Within transition-state theory on RPBE//r2SCAN+rVV10, the reaction O-H* + O-Ni(acac)* → (O)2Ni* + Hacac (later ligand exchange; following O-H* + Ni(acac)2 → O-Ni(acac)* + Hacac; the grafted Ni is bonded to one O, one OH and one Si of the surface) on amorphous SiO2 with 4.1 OH per nm² (1.45 nm² cell) (remark: r2SCAN+rVV10 missed its lab check on barriers; a second program differs on some of this step's energies; a spin crossing wasn't calculated; a structure isn't fully relaxed; one patch of a glass that a learned potential made; the products lie above the transition state) is found to have a log10 of the rate constant in s⁻¹ at 100 °C of 5.0, a log10 of the rate constant in s⁻¹ at 200 °C of 6.6, a log10 of the rate constant in s⁻¹ at 300 °C of 7.6 and a log10 of the rate constant in s⁻¹ at 400 °C of 8.3.